First-principles data

When NaVP2S7 in C2 is calculated with PBEsol (remark: doubtful: it includes the strain energy of another functional's geometry), the formation energy per atom is -0.54 eV/atom.
When the tungsten molybdenum oxide WMoO4 in Cmmm is calculated with PBE, the formation energy per atom is -1.87 eV/atom.
We ran PET-MAD-S 1.6 (machine-learned potential) on In4GaBi5 intermetallic in R3m and found that its formation energy per atom is -0.07 eV/atom.
We ran PBEsol on the hafnium zirconium oxide HfZrO4 in P21/c and found that its formation energy per atom is -3.49 eV/atom.
When MnFe2Pd4Co5 intermetallic in Pmm2 is calculated with SevenNet-l3i5 (machine-learned potential), the formation energy per atom is -0.02 eV/atom.
When SrHg2SnO5 in P3m1 is calculated with r²SCAN+D3(BJ), the formation energy per atom is -1.14 eV/atom.
When InGaO3 in R32 is calculated with PBEsol, the formation energy per atom is -1.73 eV/atom.
We ran r2SCAN on HfTaSi in Pnma (remark: doubtful: it includes the strain energy of another functional's geometry) and found that its formation energy per atom is -0.74 eV/atom.
When TiNiSi in P-62m is calculated with r2SCAN (remark: doubtful: it includes the strain energy of another functional's geometry), the formation energy per atom is -0.82 eV/atom.
We ran PBE on the cesium cadmium arsenide CsCd4As3 in P4/mmm and found that its formation energy per atom is -0.26 eV/atom.
When Ta3VO10 in Pmm2 is calculated with PBE, the formation energy per atom is -2.61 eV/atom.
When the hafnium telluride HfTe2 in P-3m1 is calculated with LDA (remark: doubtful: it includes the strain energy of another functional's geometry), the formation energy per atom is -0.82 eV/atom.
When Ti2BSn in P63/mmc is calculated with rSCAN (remark: doubtful: it includes the strain energy of another functional's geometry), the formation energy per atom is -0.56 eV/atom.
When cubic SbRb3 in Fm-3m is calculated with PBE, the formation energy per atom is -0.33 eV/atom.
When the scandium aluminum nitride Sc2AlN3 in C2/m (C2/m-type order, 39% pairs of dissimilar atoms) is calculated with RPBE (remark: doubtful: it includes the strain energy of another functional's geometry), the formation energy per atom is -1.65 eV/atom.
We ran SevenNet-0 (machine-learned potential) on AlSbO4 in P3121 and found that its formation energy per atom is -1.93 eV/atom.
We ran PET-OMat-S (machine-learned potential) on the chromium platinum tin antimonide Cr2Pt2SnSb in R3m (remark: not the ground state) and found that its formation energy per atom is -0.15 eV/atom.
When PbZnSSe in Amm2 is calculated with LDA, the formation energy per atom is -0.36 eV/atom.
When PtCu5 intermetallic in P4/mmm is calculated with PBE, the formation energy per atom is -0.04 eV/atom.
We ran PBE+D3(BJ) on SbVSe4 in P-6m2 and found that its formation energy per atom is -0.26 eV/atom.
When Hf2Zr2SnSe10 in R-3m is calculated with MACE-MPA-0 (machine-learned potential) (remark: doubtful: it relaxed to a cell whose proportions differ from the given one's by over 8%), the formation energy per atom is -0.90 eV/atom.
We ran r2SCAN on the bismuth selenide Bi2Se3 in R-3m and found that its formation energy per atom is 0.09 eV/atom. In experiments on it, the formation enthalpy is -139.95 kJ/mol.
When the lead zirconium titanium oxide Pb2ZrTiO6 in Fm-3m is calculated with PBEsol, the formation energy per atom is -2.43 eV/atom.
When Hf2ZrSiO8 in Amm2 is calculated with PBE, the formation energy per atom is -3.09 eV/atom.
When the hafnium zirconium cobalt phosphide HfZrCoP in P21/m is calculated with MACE-MPA-0 (machine-learned potential), the formation energy per atom is -0.94 eV/atom.
When the lanthanum zinc carbide LaZn3C2 in P6/mmm is calculated with WC, the formation energy per atom is 0.56 eV/atom.
We ran r2SCAN on the barium zirconium telluride BaZrTe3 in P63/mmc (remark: doubtful: it includes the strain energy of another functional's geometry) and found that its formation energy per atom is -1.40 eV/atom.
We ran PBEsol on the tungsten titanium oxide WTiO4 in Pmmm and found that its formation energy per atom is -2.50 eV/atom.
We ran PET-OMAD-S (machine-learned potential) on an isolated sheet of ReSSe and found that its formation energy per atom is -0.20 eV/atom.
When ScB3N4 in Pmm2 is calculated with rev-vdW-DF2, the formation energy per atom is -0.54 eV/atom.
When TaWSSe3 in P3m1 is calculated with PBE+D3(BJ), the formation energy per atom is -0.76 eV/atom.
When the tungsten sulfide WS3 in Pm-3m is calculated with TPSS, the formation energy per atom is 0.06 eV/atom.